Simulation summary

PBEsol on r²SCAN geometries gives Bi dissolved in ditantalum nitride in P-31m, No. 162 (rich limits set by the pure elements or spontaneous vacancies, ignoring other compounds) (remark: the same calculation in r2SCAN missed its lab check; this route is in doubt) an equilibrium activation energy Q for diffusion via Ta vacancies in the Ta-rich limit, measured from its lowest-energy site of 5.61 eV and an activation energy for Ta-vacancy-mediated diffusion at equilibrium under N-rich conditions, referenced to the most stable site of 4.03 eV.
r2SCAN gives Zn2SnO4 (P4122) with Ti on 12.5% of the Zn sites (3.1×10²¹ cm⁻³) (periodic array of neutral dopants, site beside 6 O, at the undoped r2SCAN lattice, no spin-orbit coupling) (remark: not checked against measurements; the valence band edge is ill-defined) a mean energy of the third-lowest majority-spin Ti d level in the conduction band above the valence band edge of 4.05 eV, a bottom of the third-lowest majority-spin Ti d level in the conduction band (above the valence band edge) of 3.83 eV, a top of the third-lowest majority-spin Ti d level in the conduction band (above the valence band edge) of 4.33 eV, a third-lowest majority-spin Ti-d level occupancy in the conduction band of 0.0 % and a share on Ti of the third-lowest majority-spin Ti d level in the conduction band of 77 %.